First-principles data

gaseous WCl2Br3⁺, singlet, cation of: tribromodichlorotungsten by ωB97X-D3(BJ) → Hirshfeld charge on the W atom 0.56 e, Hirshfeld charge on each Cl atom 0.02 e, Hirshfeld charge on each Br atom 0.14 e
gaseous W(C2H4)(CO)5, name: pentacarbonyl(ethylene)tungsten by ωB97X-D3(BJ) → Hirshfeld charge on the W atom 0.04 e, Hirshfeld charge on the ethylene ligand 0.03 e, least positive Hirshfeld charge on one carbonyl ligand -0.04 e, most positive Hirshfeld charge on one carbonyl ligand 0.00 e
gaseous WCl5⁻, triplet, anion of: tungsten pentachloride by ωB97X-D3(BJ) → Hirshfeld charge on the W atom 0.34 e, least positive Hirshfeld charge on one Cl atom -0.36 e, most positive Hirshfeld charge on one Cl atom -0.21 e, Hirshfeld spin population on the W atom 1.57, lowest Hirshfeld spin population on one Cl atom 0.06, highest Hirshfeld spin population on one Cl atom 0.12
gaseous WH2F3⁻, singlet, anion of: trifluorodihydridotungsten by ωB97X-D3(BJ) (remark: a ground state's spin is unsure) → Hirshfeld charge on the W atom 0.20 e, Hirshfeld charge on each H atom -0.16 e, least positive Hirshfeld charge on one F atom -0.36 e, most positive Hirshfeld charge on one F atom -0.26 e
gaseous WF5(NHtBu)⁺, doublet, cation of: (tert-butylamido)pentafluorotungsten by ωB97X-D3(BJ) (remark: the ion is at best metastable) → Hirshfeld charge on the W atom 1.06 e, least positive Hirshfeld charge on one F atom -0.11 e, most positive Hirshfeld charge on one F atom -0.09 e, Hirshfeld charge on the tert-butylamido ligand 0.49 e, Hirshfeld spin population on the W atom 0.03, lowest Hirshfeld spin population on one F atom -0.01
gaseous W(N2)⁺, sextet, cation of: (dinitrogen)tungsten by ωB97X-D3(BJ) → Hirshfeld charge on the W atom 0.76 e, Hirshfeld charge on the dinitrogen ligand 0.24 e, Hirshfeld spin population on the W atom 4.74, Hirshfeld spin population on the dinitrogen ligand 0.26
gaseous W(CO)3⁻, doublet, anion of: tricarbonyltungsten by ωB97X-D3(BJ) → Hirshfeld charge on the W atom -0.15 e, Hirshfeld charge on each carbonyl ligand -0.28 e, Hirshfeld spin population on the W atom 0.94, Hirshfeld spin population on each carbonyl ligand 0.02
gaseous WO2(NEtMe)2⁻, doublet, anion of: bis(ethylmethylamido)dioxotungsten by ωB97X-D3(BJ) → Hirshfeld charge on the W atom 0.60 e, Hirshfeld charge on each O atom -0.49 e, Hirshfeld charge on each ethylmethylamido ligand -0.31 e, Hirshfeld spin population on the W atom 0.75, Hirshfeld spin population on each O atom 0.03, Hirshfeld spin population on each ethylmethylamido ligand 0.1
gaseous WF2Cl4, name: tetrachlorodifluorotungsten by ωB97X-D3(BJ) → Hirshfeld charge on the W atom 0.70 e, Hirshfeld charge on each F atom -0.16 e, Hirshfeld charge on each Cl atom -0.09 e
gaseous WCl5(OEt), name: pentachloro(ethoxo)tungsten by ωB97X-D3(BJ) → Hirshfeld charge on the W atom 0.62 e, least positive Hirshfeld charge on one Cl atom -0.15 e, most positive Hirshfeld charge on one Cl atom -0.14 e, Hirshfeld charge on the ethoxo ligand 0.06 e
gaseous WF⁻, quintet, anion of: tungsten monofluoride by ωB97X-D3(BJ) → Hirshfeld charge on the W atom -0.65 e, Hirshfeld charge on the F atom -0.35 e, Hirshfeld spin population on the W atom 3.91, Hirshfeld spin population on the F atom 0.09
gaseous W(OMe)2, name: dimethoxotungsten by ωB97X-D3(BJ) (remark: a ground state's spin is unsure) → Hirshfeld charge on the W atom 0.18 e, Hirshfeld charge on each methoxo ligand -0.09 e, Hirshfeld spin population on the W atom 2.02, Hirshfeld spin population on each methoxo ligand -0.01
gaseous W(OMe)⁻, quintet, anion of: methoxotungsten by ωB97X-D3(BJ) → Hirshfeld charge on the W atom -0.60 e, Hirshfeld charge on the methoxo ligand -0.40 e, Hirshfeld spin population on the W atom 3.88, Hirshfeld spin population on the methoxo ligand 0.12
gaseous WH, name: tungsten monohydride by ωB97X-D3(BJ) → Hirshfeld charge on the W atom 0.13 e, Hirshfeld charge on the H atom -0.13 e, Hirshfeld spin population on the W atom 4.95, Hirshfeld spin population on the H atom 0.05
gaseous WF5(OH)⁺, doublet, cation of: pentafluoro(hydroxo)tungsten by ωB97X-D3(BJ) → Hirshfeld charge on the W atom 1.12 e, least positive Hirshfeld charge on one F atom -0.10 e, most positive Hirshfeld charge on one F atom -0.04 e, Hirshfeld charge on the hydroxo ligand 0.32 e, Hirshfeld spin population on the W atom 0.01, lowest Hirshfeld spin population on one F atom 0.00
gaseous WH2Cl3⁻, triplet, anion of: trichlorodihydridotungsten by ωB97X-D3(BJ) → Hirshfeld charge on the W atom 0.22 e, least positive Hirshfeld charge on one H atom -0.17 e, most positive Hirshfeld charge on one H atom -0.12 e, least positive Hirshfeld charge on one Cl atom -0.38 e, most positive Hirshfeld charge on one Cl atom -0.27 e, Hirshfeld spin population on the W atom 1.66
gaseous WF2, name: tungsten difluoride by ωB97X-D3(BJ) (remark: a ground state's spin is unsure) → Hirshfeld charge on the W atom 0.36 e, Hirshfeld charge on each F atom -0.18 e, Hirshfeld spin population on the W atom 2.02, Hirshfeld spin population on each F atom -0.01
gaseous WCl5(NHMe2)⁺, singlet, cation of: pentachloro(dimethylamine)tungsten by ωB97X-D3(BJ) → Hirshfeld charge on the W atom 0.62 e, least positive Hirshfeld charge on one Cl atom -0.02 e, most positive Hirshfeld charge on one Cl atom 0.07 e, Hirshfeld charge on the dimethylamine ligand 0.34 e
gaseous WOF4(AsH3)⁻, doublet, anion of: (arsine)tetrafluorooxotungsten by ωB97X-D3(BJ) → Hirshfeld charge on the W atom 0.58 e, Hirshfeld charge on the O atom -0.39 e, Hirshfeld charge on each F atom -0.31 e, Hirshfeld charge on the arsine ligand 0.05 e, Hirshfeld spin population on the W atom 0.83, Hirshfeld spin population on the O atom -0.03
gaseous WEtF5⁻, doublet, anion of: ethylpentafluorotungsten by ωB97X-D3(BJ) → Hirshfeld charge on the W atom 0.67 e, Hirshfeld charge on the ethyl ligand -0.30 e, least positive Hirshfeld charge on one F atom -0.34 e, most positive Hirshfeld charge on one F atom -0.22 e, Hirshfeld spin population on the W atom 0.80, Hirshfeld spin population on the ethyl ligand 0.03
gaseous WOI, name: iodooxotungsten by ωB97X-D3(BJ) → Hirshfeld charge on the W atom 0.45 e, Hirshfeld charge on the O atom -0.32 e, Hirshfeld charge on the I atom -0.14 e, Hirshfeld spin population on the W atom 2.92, Hirshfeld spin population on the O atom -0.01, Hirshfeld spin population on the I atom 0.09
gaseous W(NtBu)(NMe2)2⁺, doublet, cation of: (tert-butylimido)bis(dimethylamido)tungsten by ωB97X-D3(BJ) → Hirshfeld charge on the W atom 0.71 e, Hirshfeld charge on the tert-butylimido ligand 0.02 e, Hirshfeld charge on each dimethylamido ligand 0.13 e, Hirshfeld spin population on the W atom 1.05, Hirshfeld spin population on the tert-butylimido ligand -0.02, Hirshfeld spin population on each dimethylamido ligand -0.01
gaseous W(CO)4(NCMe)⁻, doublet, anion of: (acetonitrile)tetracarbonyltungsten by ωB97X-D3(BJ) → Hirshfeld charge on the W atom -0.04 e, least positive Hirshfeld charge on one carbonyl ligand -0.28 e, most positive Hirshfeld charge on one carbonyl ligand -0.25 e, Hirshfeld charge on the acetonitrile ligand 0.08 e, Hirshfeld spin population on the W atom 0.38, lowest Hirshfeld spin population on one carbonyl ligand -0.05
gaseous WH2F⁻, quintet, anion of: fluorodihydridotungsten by ωB97X-D3(BJ) → Hirshfeld charge on the W atom -0.16 e, Hirshfeld charge on each H atom -0.23 e, Hirshfeld charge on the F atom -0.38 e, Hirshfeld spin population on the W atom 3.76, Hirshfeld spin population on each H atom 0.08, Hirshfeld spin population on the F atom 0.08